With r2SCAN+rVV10, we obtain for a full inhibitor layer of pyrrole (bound by pyrrole → C4H4N* + ½ H2) on Cu(111) (clean surface) (grafting density 4.0 molecules/nm², 1.48 nm² simulation cell) (remark: the full layer is unfavourable at 200 °C and 100 Pa) a work function φ of 4.48 eV.

Calculations on the reaction O-H* + Ru(EtCp)2 → O-Ru(EtCp)* + EtCpH (Ru(EtCp)2 = bis(ethylcyclopentadienyl)ruthenium) at a full inhibitor layer of butyltrihydroxysilane (bound by Si(nBu)(OH)3 + H* → SiC4H11O2* + H2O; 2.8 per nm²) on amorphous SiO2 with 4.1 OH/nm² (supercell area of 1.45 nm²) with optB88-vdW//r2SCAN+rVV10 (remark: not checked against measurements; from a constrained structure, not a true saddle; one patch of a glass that a learned potential made; the slab has a lower form) yield an ETS relative to the separated reactants of 1.77 eV and a barrier height measured from the adsorbed state of 2.99 eV.

Calculations on the Si–Si cleavage step in silicon wet etching by aqueous HF2⁻ with NH4⁺ (cluster model SiH(SiH3)2-SiH3) (3 additional explicit water molecules, 1 M preassociated etchant, associative pathway) with r2SCAN-D4/SMD//B3LYP-D4 (remark: this method missed its lab check; the change with temperature is unreliable) yield a lg(k/s⁻¹) per bond from Eyring theory at 80 °C and c(preassociated etchant) = 1 mol/L of -6.5.

Calculations on gaseous Mo(iPr)Cl5 (name: pentachloro(isopropyl)molybdenum) with ωB97M-V without VV10//ωB97X-D3(BJ) yield a permanent electric dipole moment of 5.20 D.